Calculated properties

## Sc3SiS2 (Immm), (0 1 0)-oriented surface
r2SCAN meta-GGA results
NH3 adsorption energy ΔE_ads in the molecular state from r2SCAN: -0.95 eV

## LaZn3Ge (Cmcm), (0 1 0)-oriented surface
r2SCAN meta-GGA results
NH3 adsorption energy ΔE_ads in the molecular state from r2SCAN: -0.76 eV

## Tm4S3 (R-3m), (01-18) surface
r2SCAN meta-GGA results
NH3 adsorption energy ΔE_ads in the molecular state from r2SCAN: -0.99 eV

## HfCo3 (Pm-3m), (1 1 1)-oriented surface
r2SCAN meta-GGA results
NH3 adsorption energy ΔE_ads in the molecular state from r2SCAN: -1.16 eV

## B1 lanthanum monophosphide, (1 0 0)-oriented surface
r2SCAN meta-GGA results
NH3 adsorption energy ΔE_ads in the molecular state from r2SCAN: -0.68 eV

## LiSr2Ge2 (C2/m), (20-1) surface
r2SCAN meta-GGA results
NH3 adsorption energy ΔE_ads in the molecular state from r2SCAN: -0.75 eV

## Sc4SbS2 (Cmcm), (1 3 0)-oriented surface
r2SCAN meta-GGA results
NH3 adsorption energy ΔE_ads in the molecular state from r2SCAN: -1.07 eV

## SrZnIn3 (I4mm), (1 0 1)-oriented surface
r2SCAN meta-GGA results
NH3 adsorption energy ΔE_ads in the molecular state from r2SCAN: -0.75 eV

## HgPb4 (R-3m), (0001)-oriented surface
r2SCAN meta-GGA results
NH3 adsorption energy ΔE_ads in the molecular state from r2SCAN: -0.13 eV

## ZnInGeAs3 (C2221), (1 3 0)-oriented surface
r2SCAN meta-GGA results
NH3 adsorption energy ΔE_ads in the molecular state from r2SCAN: -1.17 eV

## scandium monosulphide (P63/mmc), (10-10)-oriented surface
r2SCAN meta-GGA results
NH3 adsorption energy ΔE_ads in the molecular state from r2SCAN: -1.04 eV

## ErTl7 (Fm-3m), (111) surface
r2SCAN meta-GGA results
NH3 adsorption energy ΔE_ads in the molecular state from r2SCAN: -1.03 eV

## Ti8CN3 (Cmmm), (010) surface
r2SCAN meta-GGA results
NH3 adsorption energy ΔE_ads in the molecular state from r2SCAN: -1.19 eV

## V5Ge2B (I4/mcm), (1 1 0)-oriented surface
r2SCAN meta-GGA results
NH3 adsorption energy ΔE_ads in the molecular state from r2SCAN: -1.43 eV

## HfCuSi (Pnma), (2 1 0)-oriented surface
r2SCAN meta-GGA results
NH3 adsorption energy ΔE_ads in the molecular state from r2SCAN: -1.47 eV

## Sc4In2O (I4/mmm), (001) surface
r2SCAN meta-GGA results
NH3 adsorption energy ΔE_ads in the molecular state from r2SCAN: -1.19 eV

## Y4Sb3Se (Cmmm), (0 1 0)-oriented surface
r2SCAN meta-GGA results
NH3 adsorption energy ΔE_ads in the molecular state from r2SCAN: -1.02 eV

## InTi3N2 (P63/mmc), (0001)-oriented surface
r2SCAN meta-GGA results
NH3 adsorption energy ΔE_ads in the molecular state from r2SCAN: -0.53 eV

## EuZn5 (P6/mmm), (11-21) surface
r2SCAN meta-GGA results
NH3 adsorption energy ΔE_ads in the molecular state from r2SCAN: -0.90 eV

## Sr6In2O (Fm-3m), (110) surface
r2SCAN meta-GGA results
NH3 adsorption energy ΔE_ads in the molecular state from r2SCAN: -0.72 eV

## Th4GeAs3 (Pm-3m), (1 0 0)-oriented surface
r2SCAN meta-GGA results
NH3 adsorption energy ΔE_ads in the molecular state from r2SCAN: -0.91 eV

## SmCoSi2 (Cmcm), (1 3 1)-oriented surface
r2SCAN meta-GGA results
NH3 adsorption energy ΔE_ads in the molecular state from r2SCAN: -0.98 eV

## InZr3N2 (P63/mmc), (0001) surface
r2SCAN meta-GGA results
NH3 adsorption energy ΔE_ads in the molecular state from r2SCAN: -1.07 eV

## potassium tantalum oxide (Pm-3m), (1 0 0)-oriented surface
r2SCAN meta-GGA results
NH3 adsorption energy ΔE_ads in the molecular state from r2SCAN: -0.74 eV

## ScTiO (P4/nmm), (0 0 1)-oriented surface
r2SCAN meta-GGA results
NH3 adsorption energy ΔE_ads in the molecular state from r2SCAN: -0.69 eV

## La4AuGe3 (Pmm2), (001) surface
r2SCAN meta-GGA results
NH3 adsorption energy ΔE_ads in the molecular state from r2SCAN: -0.74 eV

## ZnV2O4 (Fd-3m), (100) surface
r2SCAN meta-GGA results
NH3 adsorption energy ΔE_ads in the molecular state from r2SCAN: -1.29 eV

## Pb2V2O7 (P21/c), (001) surface
r2SCAN meta-GGA results
NH3 adsorption energy ΔE_ads in the molecular state from r2SCAN: -0.49 eV

## Re2FeGe (I-4m2), (1 1 2)-oriented surface
r2SCAN meta-GGA results
NH3 adsorption energy ΔE_ads in the molecular state from r2SCAN: -0.98 eV

## Co2TiGa (Fm-3m), (110) surface
r2SCAN meta-GGA results
NH3 adsorption energy ΔE_ads in the molecular state from r2SCAN: -1.14 eV

## La2ZnFeO6 (C2/m), (1 1 1)-oriented surface
r2SCAN meta-GGA results
NH3 adsorption energy ΔE_ads in the molecular state from r2SCAN: -0.68 eV

## YPb2 (P6/mmm), (10-10)-oriented surface
r2SCAN meta-GGA results
NH3 adsorption energy ΔE_ads in the molecular state from r2SCAN: -0.19 eV